When the (Be_Ga + Mn_Ga) complex in GaN (charge +1, spin 1, about Cs symmetry, nucleus: Ga with 4 N at 1.93 to 2.01 Å, 3.2 Å from the atom with the most spin, mean of 2 alike) is calculated with r²SCAN on HSE06 geometries, the e²qQ/h for ⁶⁹Ga is 21.0 MHz and the integrated spin magnetization in the atom's Voronoi volume is 0.009 electrons.

We ran DD-PBE0 on HSE06 geometries on the (F_O + Ti_Ga) complex in monoclinic Ga2O3 (charge +1, spin 1/2, on the O site with 3 Ga at a mean 1.91 Å and the Ga site with 6 O at a mean 2.00 Å, about C1 symmetry, nucleus: Ga with 5 O at 1.91 to 2.00 Å, 3.25 Å from the atom with the most spin) and found that its e²qQ/h for ⁶⁹Ga is 29.5 MHz and its integrated spin magnetization in the atom's Voronoi volume is 0.002 electrons.